## the 180° domain wall on (21-30) in wurtzite ZnS, an IDB* with a kink every 2½ cells, whose step moves those kinks, at +2% biaxial strain across the polar axis
r2SCAN+rVV10 results
mean Zn bond length inside a domain: 2.348 Å
mean Zn bond length at the domain wall: 2.349 Å
Zn mean bond length (moving domain wall, transition state): 2.343 Å

## 180° domain wall parallel to (21-30) in ZnO (wurtzite, P6_3mc), IDB* inversion domain boundary, kinks every 2½ unit cells, wall step by motion of these kinks, biaxial strain of -2% normal to the c axis
r2SCAN+rVV10 results
mean Zn bond length inside a domain: 1.954 Å
mean Zn bond length at the domain wall: 1.950 Å
Zn mean bond length (moving domain wall, transition state): 1.947 Å

## 180° domain wall parallel to (31-40) in ZnSe (wurtzite, P6_3mc), IDB* inversion domain boundary, kinks every 3½ unit cells, wall step by motion of these kinks, biaxial strain of +3% normal to the c axis
r2SCAN+rVV10 results
mean Zn bond length inside a domain: 2.479 Å
mean Zn bond length at the domain wall: 2.481 Å
Zn mean bond length (moving domain wall, transition state): 2.478 Å